{"compound": "gaseous GaHF2", "method": "ωB97M-V//r2SCAN+rVV10", "remark": "only r2SCAN+rVV10 has a lab check's verdict", "E_dim per dimer (negative = bound) [eV]": -1.77}
{"compound": "gaseous AlF2Br", "method": "HSE06-D3(BJ)//r2SCAN+rVV10", "remark": "only r2SCAN+rVV10 has a lab check's verdict", "E_dim per dimer (negative = bound) [eV]": -2.01}
{"compound": "gaseous InF(OCH3)2", "method": "r2SCAN+rVV10", "E_dim per dimer (negative = bound) [eV]": -2.43}